{"formula": "BrGa2Sb", "sg": "R-3m, No. 166", "case": "lattice fixed to that of Ga2SbCl", "xc": "PBE", "near-Fermi-level density of states (DOS, window half-width ≈ 0.2 eV) [states/eV per atom]": 0.506, "Fermi velocity averaged over the Fermi surface [10⁵ m/s]": 6.036}
{"formula": "B4CoCrNi2", "sg": "Pm, No. 6", "case": "ε_biax = -1.5% in the (001) plane", "xc": "r²SCAN", "near-Fermi-level density of states (DOS, window half-width ≈ 0.2 eV) [states/eV per atom]": 0.522}
{"formula": "Cd3Mn2Te5", "sg": "R-3m, No. 166", "case": "+2.25% strain applied along the [11-20] axis", "xc": "MACE-MPA-0 (machine-learned potential)", "remark": "not the ground state", "energy relative to the unstrained structure [meV/atom]": 1.937, "stress along the uniaxial loading direction (positive for tension) [GPa]": 1.000}
{"formula": "Sb2Se2Te", "sg": "R-3m, No. 166", "xc": "r²SCAN+rVV10", "calculated minimum vertical band gap [eV]": 0.554}
{"formula": "Na2IrO3", "sg": "C2/m", "case": "+2.25% uniaxial strain along [100]", "xc": "SevenNet-l3i5 (machine-learned potential)", "volume per atom [Å³ per atom]": 11.9}
{"formula": "FeNi2O4", "sg": "Fd-3m", "case": "-0.75% biaxial strain in the (001) plane", "xc": "revPBE", "remark": "doubtful", "near-Fermi-level density of states (DOS, window half-width ≈ 0.4 eV) [states/eV per atom]": 0.753}
{"formula": "GdScSi4", "sg": "I-4m2, No. 119", "xc": "PBEsol", "calculated band gap [eV]": 0.00}
{"formula": "SSeZr", "case": "free-standing 2D crystal", "xc": "BLYP+SOC", "remark": "doubtful", "IP [eV]": 5.45}
{"formula": "AuCo2In2", "sg": "P3m1, No. 156", "xc": "r²SCAN", "calculated band gap [eV]": 0.00}
{"formula": "Li2Co3NbO8", "sg": "R-3m", "case": "-3% uniaxial strain along [1-100]", "xc": "LDA", "remark": "doubtful", "directional harmonic mean hole mass ⟨1/m_h*⟩⁻¹ [m_e]": 2.432}
{"formula": "CFeO2Sr", "sg": "P4/mmm, No. 123", "xc": "SevenNet-l3i5 (machine-learned potential)", "Hill shear modulus [GPa]": 36.73, "polycrystalline Young's modulus (Hill) [GPa]": 102.0, "stiffness matrix element C11 [GPa]": 167.8, "stiffness matrix element C12 [GPa]": 166.6, "stiffness matrix element C13 [GPa]": 80.00, "stiffness matrix element C33 [GPa]": 400.5}
{"formula": "Cr2N3Zr", "sg": "I4/mmm, No. 139", "xc": "PBEsol", "remark": "not the ground state", "bulk modulus B_0 [GPa]": 242}
{"formula": "GaLuO3", "sg": "P6_3/mmc, No. 194", "case": "ε_biax = -2.4% in the (11-20) plane", "xc": "HSE06@PBE", "calculated minimum vertical band gap [eV]": 4.801}
{"formula": "Al2As5Ga2In", "sg": "I-4m2, No. 119", "case": "ε_biax = +2% in the (001) plane", "xc": "r²SCAN+D3(BJ)", "electron effective mass [m_e]": 0.08}
{"formula": "O6PbRu2Sr", "sg": "I-42m, No. 121", "case": "ε_biax = -0.5% in the (110) plane", "xc": "PBEsol", "unit-cell parameter a [angstrom]": 5.496, "unit-cell parameter c [angstrom]": 7.894, "mass density [g cm⁻³]": 8.259, "avg. NN distance r_NN [angstrom]": 2.083, "minimum distance from O to its nearest neighbors [angstrom]": 1.972, "distance from O to its farthest first-shell neighbor [angstrom]": 1.990}
{"formula": "Bi3InSeTe5", "sg": "Cm, No. 8", "xc": "GFN1-xTB (tight binding)", "volume per atom [Å³ per atom]": 29.7}
{"formula": "RuPt", "sg": "P-6m2", "case": "-3% biaxial strain in the (11-20) plane", "xc": "r²SCAN", "calculated band gap [eV]": 0.00}
{"formula": "Cd2SSe", "sg": "P4/mmm", "xc": "rVV10", "bulk modulus B_0 [GPa]": 67}
{"formula": "Cr2In", "sg": "I4/mmm, No. 139", "xc": "LDA", "volume per atom [Å³ per atom]": 13.8}
{"formula": "GaLi3", "sg": "Fm-3m, No. 225", "case": "lattice fixed to that of Li3Ag", "xc": "PBE", "near-Fermi-level density of states (DOS, window half-width ≈ 0.2 eV) [states/eV per atom]": 0.409, "Fermi velocity averaged over the Fermi surface [10⁵ m/s]": 8.032}
{"formula": "AlGaSb2", "sg": "P-4m2, No. 115", "xc": "LDA", "stiffness matrix element C33 [GPa]": 85.14, "stiffness matrix element C44 [GPa]": 40.23, "polycrystalline Poisson's ratio ν (Hill average)": 0.261, "Vickers hardness predicted by an empirical model [GPa]": 4.792, "longitudinal sound velocity v_l (polycrystalline) [km s⁻¹]": 4.448, "aggregate shear-wave velocity V_S [km s⁻¹]": 2.530, "experiment": "Al0.5Ga0.5Sb (alloy, F-43m): Knoop hardness = 335 kgf/mm² (polycrystal)"}
{"formula": "TaSiC2", "sg": "P3m1", "case": "+2% biaxial strain in the (0001) plane", "xc": "PBE", "near-Fermi-level density of states (DOS, window half-width ≈ 0.4 eV) [states/eV per atom]": 0.279}
{"formula": "Al5B2P7", "sg": "Imm2, No. 44", "case": "(001) biaxial strain, ε_∥ = +3%, ε_⊥ = 0", "xc": "GFN1-xTB (tight binding)", "energy relative to the unstrained structure [meV/atom]": 18.35, "mean in-plane normal stress in the tension-positive convention [GPa]": 4.953}
{"formula": "Al3BN4", "sg": "P-43m", "xc": "SevenNet-l3i5 (machine-learned potential)", "volume per atom [Å³ per atom]": 9.4}